With rev-vdW-DF2, we obtain for PbSi3C in C2/m, No. 12 (at 2 gigapascals) a maximum distance from C to its first-shell neighbors of 1.557 Å and a ΔV/V_0 of -3.476 %.